With MACE-MPA-0 (machine-learned potential), we obtain for cubic La₆Al₂O in Fm3̄m, cubic (+0.75% [110] uniaxial strain) a volume per atom of 28.4 Å3/atom.